Computed values

## FeAsO$_4$ (P3$_1$21, trigonal), ion: H, by: interstitial, directions: 3
a learned potential (on structures that it relaxed and DFT didn't) results
3D migration barrier of interstitial H (machine-learning potential): 0.27 eV